Sr$_3$ZnO$_4$ [I-42m, tetragonal]; r²SCAN; electron effective mass 0.41 electron masses
LiNbO3-type magnesium metasilicate; r²SCAN; electron effective mass 0.44 electron masses
ZnSiN2 [R-3m]; rMS-RPBEl; electron effective mass 0.43 electron masses
Ba3HfZrSnO9 [P3m1]; mBJ; electron effective mass 1.03 electron masses
Al$_2$SSe$_2$ [Cc, monoclinic]; LDA; electron effective mass 0.23 electron masses
CsKCdO$_2$ [C2/m, monoclinic]; PBEsol; electron effective mass 0.30 electron masses
CaAl$_2$O$_4$ (monocalcium aluminate) [Fd-3m, cubic]; HSE06; electron effective mass 0.37 electron masses
CsKAgSb [Ama2, orthorhombic]; LDA; electron effective mass 0.61 electron masses
LiNbOsGe [F-43m, cubic]; LDA (remark: doubtful: the gap is so narrow that the bands may be inverted); electron effective mass 0.33 electron masses
BaYAuTe3 [Cmcm]; PBEsol; electron effective mass 0.60 electron masses
InAl$_7$N$_5$P$_3$ [Pm, monoclinic]; HSEsol; electron effective mass 0.32 electron masses
LiSb3O4Br2 [Amm2]; r²SCAN; electron effective mass 0.57 electron masses
Ga2AlPAs2 [Imm2]; LDA; electron effective mass 0.08 electron masses
CsInZrF$_6$ [C2, monoclinic]; r²SCAN (remark: doubtful: it relaxed to a cell whose proportions differ from the given one's by over 8%); electron effective mass 1.32 electron masses
InGa4Sb5 [I-4]; r²SCAN; electron effective mass 0.02 electron masses
VAsO$_5$ (vanadyl arsenate) [P4/nmm, tetragonal]; rVV10 (remark: doubtful: two programs disagree under rVV10); electron effective mass 1.42 electron masses